Crystal, Symmetry, Method, "Computed smallest direct band-gap energy Eg,dir [eV]"
S, No. 142, HSE, 2.05